Formula	Symmetry	Method	Remark	ΔE_mix vs. P21/c SnGeS₂ and P21/c SnGeSe₂ [meV/atom]
ordered Sn₀.₅Ge₀.₅Se₀.₅S₀.₅	Pc, no. 7	MACE-MPA-0 (machine-learned potential)	doubtful: it includes the strain energy of another functional's geometry	7.406